According to HSE06 on r2SCAN geometries, a single interstitial Hf atom in a-HfO<sub>2</sub> (Fermi level at mid-gap) (remark: not checked against measurements; a learned potential made the glass) has an energetically favoured charge state of 4 e.

According to r2SCAN meta-GGA, an extra Ag atom in porous OSG (SiCOH) with CH3:Si = 2:3 (Fermi level at mid-gap) (remark: not checked against measurements; the glass is a bond-switching model) has an energetically favoured charge state of 1 e.

According to DD-PBE0 on r2SCAN geometries, an extra Ir atom in borophosphosilicate glass with three B and two P to 14 Si (Fermi level at mid-gap) (remark: not checked against measurements; the glass is a bond-switching model) has an energetically favoured charge state of 1 e.

According to r2SCAN meta-GGA, a single interstitial W atom in a-Al<sub>3</sub>O<sub>3</sub>N (Fermi level at mid-gap) (remark: not checked against measurements; a learned potential made the glass; a higher charge may be more stable) has an energetically favoured charge state of 3 e.

According to r2SCAN+rVV10 on r2SCAN geometries, a single interstitial La atom in a-HfSiO<sub>4</sub> (Fermi level at mid-gap) (remark: not checked against measurements; a learned potential made the glass) has an energetically favoured charge state of 3 e.

At the r2SCAN+rVV10 on r2SCAN geometries level, a single interstitial Ni atom in a-Al<sub>3</sub>O<sub>3</sub>N (Fermi level at mid-gap) (remark: not checked against measurements; a learned potential made the glass) shows an energetically favoured charge state of 1 e.

At the PBEsol on r2SCAN geometries level, an extra Zn atom in amorphous Na2Si2O5 (Fermi level at mid-gap) (remark: not checked against measurements; a learned potential made the glass) shows an energetically favoured charge state of 2 e.

According to HSE06 on r2SCAN geometries, Si-site Sc impurity at the basal 90° Shockley partial dislocation with C core in silicon carbide (SiC) [P6<sub>3</sub>mc, hexagonal] (4H polytype, Burgers vector 1/3⟨1-100⟩, line along ⟨11-20⟩, glide plane (0001), core structure: glide set, with the single-period reconstruction, one defect per 12.3 Å of line) (remark: not checked against measurements) has a most stable charge state at the dislocation core with the Fermi level at mid-gap of -1 e, a stable q (bulk site, E<sub>F</sub> − E<sub>V</sub> = E<sub>g</sub>/2) of -1 e, a core-site defect level (0/-1) above bulk E<sub>v</sub> of 1.30 eV and a 0/-1 charge-state transition energy in the bulk crystal, away from the dislocation, referenced to the bulk valence band edge of 0.38 eV.

At the r2SCAN+rVV10 on r2SCAN geometries level, an interstitial Ti atom in organosilicate glass (SiCOH) with 25% CH<sub>2</sub> bridges (Fermi level at mid-gap) (remark: not checked against measurements; the glass is a bond-switching model) shows an energetically favoured charge state of 1 e.

According to DD-PBE0 on r2SCAN geometries, a single interstitial Ru atom in a-ZrSiO<sub>4</sub> (Fermi level at mid-gap) (remark: not checked against measurements; a learned potential made the glass) has an energetically favoured charge state of 2 e.

At the DD-PBE0 on r2SCAN geometries level, an extra Be atom in organosilicate glass (SiCOH) with CH2 as a quarter of its bridges (Fermi level at mid-gap) (remark: not checked against measurements; the glass is a bond-switching model; no lower charge was tried) shows an energetically favoured charge state of 0.00 e.

At the PBEsol on r2SCAN geometries level, a single interstitial Mg atom in a-HfO<sub>2</sub> (Fermi level at mid-gap) (remark: not checked against measurements; a learned potential made the glass) shows an energetically favoured charge state of 2 e.

At the HSE06 on r2SCAN geometries level, a single interstitial In atom in a-Y<sub>2</sub>O<sub>3</sub> (Fermi level at mid-gap) (remark: not checked against measurements; a learned potential made the glass) shows an energetically favoured charge state of 3 e.

According to HSE06 on r2SCAN geometries, an interstitial Ag atom in borosilicate glass with a B:Si ratio of 4:15 (Fermi level at mid-gap) (remark: not checked against measurements; the glass is a bond-switching model) has an energetically favoured charge state of 1 e.

At the r2SCAN meta-GGA level, a single interstitial Rh atom in a-Zn<sub>2</sub>SiO<sub>4</sub> (Fermi level at mid-gap) (remark: not checked against measurements; a learned potential made the glass) shows an energetically favoured charge state of 1 e.

At the HSE06 on r2SCAN geometries level, interstitial Li at the 90° Shockley partial in Si [Fd-3m] (Burgers vector 1/6⟨112⟩, line along ⟨110⟩, glide plane (111), core structure: glide set, with the double-period reconstruction, one defect per 15.4 Å of line) (remark: not checked against measurements) shows a most stable charge state at the dislocation core with the Fermi level at mid-gap of 1 e and a stable q (bulk site, E<sub>F</sub> − E<sub>V</sub> = E<sub>g</sub>/2) of 1 e.

At the HSE06 on r2SCAN geometries level, Ag replacing Ge at a full screw dislocation in germanium (Ge) [Fd-3m, cubic] (Burgers vector 1/2⟨110⟩, line along ⟨110⟩, core structure: glide set, reconstructed with a double period, one defect per 16.1 Å of line) (remark: not checked against measurements; an electronic state is unsure) shows a lowest-formation-energy charge state in the dislocation core, E<sub>F</sub> − E<sub>V</sub> = 48% of E<sub>g</sub> of -1 e, a most stable charge state in the bulk with the Fermi level 48% of the way up the gap of -1 e, a core-site defect level (0/-1) above bulk E<sub>v</sub> of 0.25 eV, a +1/0 charge-state transition energy in the bulk crystal, away from the dislocation, referenced to the bulk valence band edge of 0.10 eV, a 0/-1 charge-state transition energy in the bulk crystal, away from the dislocation, referenced to the bulk valence band edge of 0.21 eV and a -1/-2 charge-state transition energy in the bulk crystal, away from the dislocation, referenced to the bulk valence band edge of 0.53 eV.

According to HSE06 on r2SCAN geometries, Bi replacing As at a full screw dislocation in gallium arsenide (GaAs) [F-43m, cubic] (Burgers vector 1/2⟨110⟩, line along ⟨110⟩, core structure: glide set, reconstructed with a double period, one defect per 16.0 Å of line) (remark: not checked against measurements) has a most stable charge state at the dislocation core with the Fermi level at mid-gap of 0.00 e, a stable q (bulk site, E<sub>F</sub> − E<sub>V</sub> = E<sub>g</sub>/2) of 0.00 e and a core-site defect level (0/-1) above bulk E<sub>v</sub> of 1.11 eV.

According to HSE06 on r2SCAN geometries, the indium vacancy in the indium core of the Lomer dislocation in indium phosphide (InP) [F-43m, cubic] (Burgers vector 1/2⟨110⟩, line along ⟨110⟩, glide plane (001), core structure: 5/7 ring, one defect per 16.7 Å of line) (remark: not checked against measurements; the crystal between the cell's cores is strongly sheared; a neighbour fills the vacancy at the core or in the bulk) has a most stable charge state at the dislocation core with the Fermi level at mid-gap of 1 e, a stable q (bulk site, E<sub>F</sub> − E<sub>V</sub> = E<sub>g</sub>/2) of 1 e, a +3/+1 charge-state transition energy in the bulk crystal, away from the dislocation, referenced to the bulk valence band edge of 0.39 eV and a +1/-3 charge-state transition energy in the bulk crystal, away from the dislocation, referenced to the bulk valence band edge of 1.08 eV.

At the PBEsol on r2SCAN geometries level, an extra Au atom in amorphous SiO2 (Fermi level at mid-gap) (remark: not checked against measurements; a learned potential made the glass) shows an energetically favoured charge state of 1 e.

According to PBEsol on r2SCAN geometries, manganese interstitial in methylated silica glass (SiCOH) with two methyls per three silicon atoms (Fermi level at mid-gap) (remark: not checked against measurements; the glass is a bond-switching model; a higher charge may be more stable; no lower charge was tried) has an energetically favoured charge state of 0.00 e.

At the HSE06 on r2SCAN geometries level, an interstitial In solute atom in hydrogenated amorphous silicon carbonitride SiCN:H (21% H) (Fermi level at mid-gap) (remark: not checked against measurements; the glass is a bond-switching model; the cell was lower at charge 0, which isn't counted; the guest binds to a flaw of the glass in some cells) shows an energetically favoured charge state of 1 e.